[GGA-PBE] CrVF5 [C2/c, no. 15]: mass density = 3.69 g/cm^3, ΔE vs. competing phases = 121 meV per atom, cohesive energy Ec = 4.72 eV atom⁻¹